r2SCAN+rVV10 run on LaScNi2Ga2 (space group P-3m1) finished: volume per atom = 18.1 Å³/atom